First-principles data

| Crystal | Symmetry | Case | Theory | Remark | Result |
|---|---|---|---|---|---|
| SrTa2Ir2 | I4/mmm | wavelength: 633, thickness: 10 | r²SCAN | - | yellowness b* -2; chroma C* 4; share of sunlight that a flat surface absorbs 51 %; transmittance of daylight through a film 10 nm thick 33 %; width of the hyperbolic range of photon energy 0.00 eV; contrast of the reflectance between polarisations at 633 nm 17 points |
| cubic LiBr(100) with a fcc Ag(100) overlayer | - | - | r²SCAN+rVV10 with HSE06 band edges | this method failed a lab check: a barrier's change between two metals on one substrate | electron barrier 2.78 eV; hole barrier 3.35 eV |
| hexagonal CdS(11-20) covered by cubic RbBr(100) | - | - | r²SCAN+rVV10 | - | work of separation 0.396 J/m²; shortest distance across 3.05 Å; interface dipole -2.06 eV |
| P63mc KSnAs(10-10) on F-43m ZnTe(110) | - | - | r²SCAN+rVV10 | - | work of separation 0.450 J/m²; shortest distance across 2.51 Å; interface dipole -0.628 eV |
| rhombohedral RbLuSe2(11-20)/cubic GaAs(110) heterojunction, lattice match 3 | - | - | r²SCAN+rVV10 with HSE06 band edges | - | valence offset (film less substrate) -0.702 eV; conduction offset (film less substrate) 0.647 eV |
| triclinic Te3SeO8(001) covered by pyrite-type PdSb2(110) | - | - | r²SCAN+rVV10 | - | shortest distance across 2.64 Å; interface dipole 0.471 eV |
| AlAs/Al0.875Ga0.125As0.875Sb0.125 heterojunction, strained to GaAs (001) | - | - | HSE06 with spin–orbit coupling | - | electron barrier from the first layer into the second 0.00830 eV; hole barrier from the first layer into the second -0.359 eV; calculated first layer's gap 1.97 eV; calculated second layer's gap 1.62 eV |
| tetragonal Cu2HgSiTe4(001)/orthorhombic BaTiO3(100) heterojunction | - | - | r²SCAN+rVV10 with HSE06 band edges | - | valence offset (film less substrate) 2.86 eV; conduction offset (film less substrate) 0.0425 eV |
| P-62m CaAgP(0001) on P-3m1 CaZn2As2(0001), fit 2 | - | - | r²SCAN+rVV10 with HSE06 band edges | - | valence offset (film less substrate) 0.516 eV; conduction offset (film less substrate) -0.556 eV |
| NiSb/ZrO2 stack | - | - | r²SCAN | a learned potential made the glass | work function of the parted electrode 4.53 eV; unrelaxed work of separation 0.197 J/m² |
| ordered Bi2Se1.5S1.5 | Pmc2_1 | - | r²SCAN+D4 | - | shear modulus 15 GPa; Young's modulus 39 GPa |
| hexagonal NaO(10-10)/monoclinic Ga2O3(100) heterojunction | - | - | r²SCAN+rVV10 with HSE06 band edges | - | valence offset (film less substrate) 1.52 eV; conduction offset (film less substrate) 1.33 eV |